Calculated properties

α-cristobalite SiO2(101) with 4.9 single silanols per nm², etch step (*O)3Si(OH) + HF(g) → (*O)2SiF(OH) + *OH (HF breaking the Si-O back bond), 1.63 nm² cell
functional: transition-state theory on RPBE//r2SCAN+rVV10
remark: r2SCAN+rVV10 missed its lab check on barriers; a higher saddle may lie on the way
log10 r (r in s⁻¹ per free site) from the gas phase at 1 Torr, 25 °C: -14.0
log10 r (r in s⁻¹ per free site) from the gas phase at 1 Torr, 250 °C: -7.1
log10 r (r in s⁻¹ per free site) from the gas phase at 1 Torr, 600 °C: -3.4
log10 of the rate constant (s⁻¹) from the adsorbed state at 25 °C: -9.7
log10 of the rate constant (s⁻¹) from the adsorbed state at 250 °C: -0.2
log10 of the rate constant (s⁻¹) from the adsorbed state at 600 °C: 4.9

O_i in a-InGaZnO4, at a site where it rests at charge 0 as a peroxide ion, with O bonded to In at 2.16 Å, In at 2.40 Å, and O bonded to Ga at 1.86 Å, In at 2.24 Å
functional: r2SCAN
remark: a learned potential made the glass; not checked against measurements, and a related check on crystals missed; one site in one model
(2−/0) defect level above the top of the valence band: 0.18 eV

adsorbate-free β-Si3N4(0001), surface Si atom (bonded to 3 N, and to Cl of the adsorbate; 0.3 Å below the adsorbate-free surface's top heavy atom; one of 3 alike) beside intact adsorbed HfCl4, coverage 0.67 per nm²
functional: r2SCAN+rVV10
remark: the surface is metastable, as it has a lower form; partly dissociated, with a bond stretched by over 18%
length of the shortest silicon–nitrogen bond: 1.69 Å
longest Si–N bond length: 1.76 Å
distance from surface Si to the bonded Cl atom of the adsorbate: 2.08 Å

chain-C6 adsorbed on Rh(111), chain-C6: a chain of bare carbon atoms
functional: optB88-vdW//rev-vdW-DF2
remark: the same calculation in rev-vdW-DF2 missed its lab check
formation energy with CH4(g) and H2(g) as reference states: 10.23 eV

electron-attachment-induced fragmentation of vapor-phase SnFCl3 into SnCl3⁻ and neutral F
functional: B2GP-PLYP-D3(BJ)//ωB97X-D3(BJ)
remark: not checked against measurements
thermodynamic threshold (T = 0 K): 0.41 eV

ordered Ga0.125Al0.875N (Cm), W interstitial (W_i), an ordered alloy
functional: HSE06
remark: a lower state may be missing; a charge may not be stable; a further charge may be stable; this method missed its lab check
highest stable defect charge state: 5 e
q_min (lowest stable charge state): -2 e

ruthenium aluminide (RuAl) (Pm-3m), (301) surface plane, unreconstructed, vicinal to Al-ended (100), lowest-energy edge termination in PBEsol at midway chemical potentials, whose least coordinated atom is Al with 6 neighbours, with 0.5 more Al atoms per period than the crystal and its terraces would have
functional: r2SCAN+rVV10 on rescaled PBEsol geometries
remark: not checked against measurements
workfunction: 3.89 eV

gaseous FeH, name: iron monohydride
functional: r2SCAN-D4//ωB97X-D3(BJ)
remark: not checked against measurements
first vertical ionization energy: 7.68 eV
adiabatic ionization potential: 7.69 eV
vertical first electron affinity: 0.87 eV
adiabatic electron affinity: 0.92 eV
anion VDE: 0.99 eV